Simulation summary

| compound | symmetry | case | theory | IP [eV] |
|---|---|---|---|---|
| Ni3Se4O10Cl2 | C2/m | (010) surface, ending in NiCl2 over 3 O, from the bulk band edges | r2SCAN+U | 7.3 |
| SrCaTi2O6(100) slab | Pmc21, No. 26 | outermost layer O, subsurface Ti, from the bulk band edges | HSE06 | 7.4 |